Calculated properties

Q: What does r²SCAN give for La₂Sc₂O [P4/mmm]?
A: The atomic volume is 24 Å3/atom.

Task: estimate the r²SCAN+rVV10 result for Nb₃TeIBr₃Cl₃ [P3m1].
Answer: atomic volume 27 Å3/atom

Task: estimate the r²SCAN result for PaRuGe [Pnma].
Answer: atomic volume 19 Å3/atom

Q: What does r²SCAN give for K₄Na₃LiSi₈ [P2₁/c]?
A: The atomic volume is 28 Å3/atom.

Q: What does r²SCAN give for Ti3InN [Pm-3m] (no spin)?
A: The atomic volume is 15 Å3/atom.

Q: What does r²SCAN+rVV10 give for Si₃B₄O₁₂ [P1]?
A: The atomic volume is 12 Å3/atom.

Q: What does r²SCAN give for Ba3LaV4O12 [Im-3m]?
A: The atomic volume is 12 Å3/atom.

Task: estimate the r²SCAN result for BaLaTi₂O₅N [P1].
Answer: atomic volume 13 Å3/atom

Q: What does r²SCAN+U give for FeAl₂(PO₄)₃ [R3̄c]?
A: The atomic volume is 11 Å3/atom.

Task: estimate the r²SCAN+rVV10 result for Na₂MgSiS₄ [I4̄2m].
Answer: atomic volume 20 Å3/atom

Task: estimate the r²SCAN+rVV10 result for K₂CdZnP₂ [Pmma].
Answer: atomic volume 25 Å3/atom

Task: estimate the r²SCAN result for TiV2Pt6 [Immm].
Answer: atomic volume 15 Å3/atom